* Ga₅In₃Te₄Se₄ [Pm], P dopant on a Se site (PSe) (site 4 of 4), 1 in 8: HSE06+D3(BJ) (remark: doubtful: it includes the strain energy of another functional's geometry) energy of substitution 1.69 eV
* MoWSnS₆, neutral S-site vacancy (VS) (next to 1 Sn and 2 W) in a sheet, 27-atom cell: DFT (PBEsol) ionization potential 5.38 eV
* AlGa₅N₅As [P3m1], neutral As-site vacancy (VAs), 48-atom cell: DFT-LDA theoretical gap between the highest occupied and lowest unoccupied levels 0.000 eV
* Zn₂CuPdBa₄ [P-6m2], Mg dopant on a Zn site (MgZn) (next to 3 Pd), 1 in 8: DFT (r2SCAN) lattice parameter a 4.540 Å, lattice parameter c 17.18 Å, mean distance between the dopant and its 3 nearest neighbours 2.691 Å, lattice volume change on a per-atom basis 0.765 %
* BAl₄PAs₄ [Cm]: MACE-MPA-0 (machine-learned potential) V/N 21.1 Å^3/atom
* germanium diselenide (GeSe₂) [I-42d], Mg dopant on a Ge site (MgGe), 1 in 16: DFT (r2SCAN) lattice parameter a 5.868 Å, lattice parameter c 9.728 Å, mean distance between the dopant and its 4 nearest neighbours 2.567 Å, lattice volume change on a per-atom basis -1.048 %
* Rh₂CaB₂(0 1 0) surface [Fddd], 6.9 Å film: DFT (r2SCAN) mean distance to the closest neighbouring atom 2.186 Å, z_max − z_min of the slab's atomic positions 5.480 Å, shortest nearest-neighbor distance 1.941 Å
* AlInYN₃ [P2₁], neutral Al-on-Y antisite defect (AlY), 36-atom cell, from the pure elements: DFT (r2SCAN) defect formation energy 1.39 eV
* Mo₃GeSi₅(0 1 0) surface [Imm2], 9.6 Å film: v2-sregTM density of states within about 0.2 eV of the Fermi energy 0.526 states/eV per atom
* Li₄NaNBr₂(11-20) surface [R-3m], 5.7 Å film: r²SCAN+D3(BJ)-ATM ionization potential 3.39 eV
* PdRu₃Zr₂Si₃(0 1 0) surface [Amm2], 21.7 Å film: DFT (r2SCAN) E_surf 2.37 J/m²
* Fe₂Ti₄As₃, (010) thin film, about 11 Å thick ({10-10} on the underlying hexagonal axes): DFT (PBEsol) net spin moment 0.36 μB/atom
* AlScN₂(11-20) surface [P3m1], 6.6 Å film: mBEEF ionization potential 4.85 eV
* Mn4Fe2PtNi3 [P4mm]: DFT (PBEsol) lowest zone-centre optic mode frequency (negative when imaginary) 77.92 cm^-1
* CrCo3Rh5 [Imm2]: MACE-MPA-0 (machine-learned potential) polycrystalline shear wave velocity 3.419 km s⁻¹, ΘD (elastic) 481.7 K
* TaHf₂Mg₃N₆ [C2/m], neutral Hf-site vacancy (VHf), 36-atom cell, from the pure elements: DFT (PBEsol) defect formation energy 5.93 eV